First-principles data

A Cl atom (bonded to Mo, and to Ru of the surface) of intact adsorbed MoO2Cl2 on bare RuAl(110) surface (coverage 1.00 × 10¹⁴ cm⁻²) was studied in r2SCAN+rVV10 (remark: partly dissociated, with a bond stretched by over 18%; at best metastable, as a reacted form is lower), where its bond length Cl-Mo equals 2.40 Å, its bond length Cl-Ru (to the surface) equals 2.41 Å and its height above the adsorbate-free surface's top heavy atom equals 2.5 Å. Within ωB97M-V//ωB97X-D3(BJ), the dissociation of gaseous InF(NH₂)⁻ into InF and NH₂⁻ (remark: not checked against measurements) is found to have a dissociation energy at 0 K of 2.55 eV. Within DFT-LDA, a parallel bilayer of BN sliding from Ab Bc to Ab Ca stacking (under a vertical pressure of 8 GPa, sites lettered from the bottom, anions in capitals) (remark: the same calculation in r2SCAN+rVV10 missed its lab check) is found to have a width of a shear domain wall (Frenkel-Kontorova model) of 3.64 nm. cyclo[CH(SiI₂)CHCHCHCH](ads) → cyclo[CH(SiI)CHCHCHCH](ads) + I(ads) over Si-terminated TaSi₂ (101̄2) was studied in harmonic transition-state theory on optB88-vdW//rev-vdW-DF2 (remark: the same calculation in rev-vdW-DF2 missed its lab check on barriers; the surface itself rearranges), where its log10 of the forward rate constant in s⁻¹ (200 °C) equals 10.2, its log10 of the forward rate constant in s⁻¹ (300 °C) equals 10.6, its log10 of the forward rate constant in s⁻¹ (400 °C) equals 10.9 and its log10 of the backward rate constant in s⁻¹ (300 °C, per site at unit coverages) equals 7.1. CH₃CCHC(C)O* dissociation to CH₃CCHCC* + O* at the (321) surface of molybdenum was studied in rev-vdW-DF2 (remark: not checked against measurements), where its reaction energy (each species adsorbed separately) equals -1.52 eV. Br loss from adsorbed MoO₂(NH₂)Br₂ to give MoO₂(NH₂)Br* and Br* on β-Mo₂N(001) with Mo/N termination was studied in r2SCAN+rVV10//rev-vdW-DF2 (remark: this method puts whole depositions too far uphill), where its reaction energy (each species adsorbed separately) equals -1.35 eV. Gd-doped monoclinic HfO₂ (P21/c) with Gd on 6.25% of cation sites and charge-compensating vacancies on 1.56% of O sites (Hf₃₀Gd₂O₆₃ SQS supercell, one configuration, matched to the polar phase's (001) plane at +2% biaxial strain, own lowest-energy orientation) was studied in HSE06 on r2SCAN+rVV10 geometries (remark: not checked against measurements; 4f levels left out), where its theoretical band gap (counting any defect levels) equals 5.42 eV. A sodium interstitial in C40 MoSi₂ was studied in r2SCAN with HSE06 band edges (remark: the carriers may be the host's own; a lower state may be missing; a further charge may be stable; this method missed its lab check), where its highest stable charge equals 1 e and its lowest stable charge equals 0.00 e. Within r2SCAN-D4//ωB97X-D3(BJ), the gas-phase dissociative ionization e⁻ + SeCl(NEtMe) → Se(NEtMe) + Cl⁺ + 2 e⁻ (remark: not checked against measurements) is found to have a thermochemical threshold energy at 0 K of 15.61 eV. A nitrogen interstitial in cubic diamond (C) (uncharged, spin moment 1 μ_B per defect, 1e20 defects per cm³, 300 K, single-mode relaxation time approximation) was studied in PBEsol (partly with r2SCAN force constants) + T-matrix and Boltzmann transport (remark: the same calculation in r2SCAN missed its lab check; leaves out scattering by the defect's spin or reorientation; from a small supercell, whose images affect the defect strongly), where its phonon frequency (below which 50% of the heat is carried) equals 6.1 THz and its phonon mean free path (below which 50% of the heat is carried) equals 1400 nm. The reaction AcOH → OAc* + H* (by O-H scission; AcOH = acetic acid) on bare Ru(0001) (1.01 nm² cell) was studied in r2SCAN+rVV10 (remark: not checked against measurements), where its reaction energy (from the separated reactants to the adsorbed products, with the surface annealed) equals -2.26 eV. Within r2SCAN ΔSCF on r2SCAN+rVV10 geometries, a C atom (in CH3; bonded to 3 H, and to 2 Ir of the surface) of reacted BMe3 (split into C2H6B (on Ir) and CH3 (on Ir)) on clean Ir(111) (coverage 0.98 × 10¹⁴ cm⁻²) (remark: its lab check passed, but had no case like this; other products may be lower) is found to have a core-level C 1s binding energy (from the Fermi level, calibrated to one measured line) of 283.99 eV. Within DFT (r2SCAN), Bi at the Σ17 (410)[001] symmetric tilt grain boundary in fcc Cu (one solute atom per 0.79 nm²) (remark: not checked against measurements) is found to have a free-surface segregation energy from a substitutional site in bulk Cu (negative if bound) (solute left where the cleavage finds it) of -2.82 eV. the second activated complex formed as F⁻ breaks the Ge–Si bond of GeH₂(SiH₃)-SiH₃ (a cluster mimicking SiGe) in aqueous solution (3 further explicit waters, etchant at 1 mol/L, direct path with no adduct; at this point: H transfer) was studied in B3LYP-D4/C-PCM, where its Ge-Si distance (bond to the leaving group) equals 4.198 Å and its magnitude of the imaginary frequency equals 1060 cm-1. Within DFT (r2SCAN), an O atom (bonded to 4 In; 2.66 Å from the defect) at an O vacancy holding two H (charge +2; as one H on metal and a hydroxyl; the missing O was bonded to 4 In; nearest metals In at 1.9 Å, In at 2.2 Å, In at 2.3 Å, In at 2.5 Å and In at 3.7 Å) in In₂O₃ with an amorphous structure (remark: such values missed their lab check; a learned potential made the glass) is found to have a quadrupole coupling C_Q of ¹⁷O of 3.03 MHz and a field-gradient asymmetry η of 0.53. An O atom (bonded to 1 In, 1 Ga and 2 Zn; 3.46 Å from the defect) at an O vacancy holding one H (charge -1; as H on metal; the missing O was bonded to 2 In, 1 Ga and 1 Zn; nearest metals In at 1.6 Å, In at 2.0 Å, Zn at 2.2 Å, Ga at 3.3 Å and Ga at 3.4 Å) in amorphous InGaZnO4 was studied in HSE06 on r2SCAN geometries (remark: such values missed their lab check; a learned potential made the glass; metals trap two of the electrons, and in HSE06 such forms are almost never as stable as charge +1), where its quadrupole coupling C_Q of ¹⁷O equals -3.99 MHz.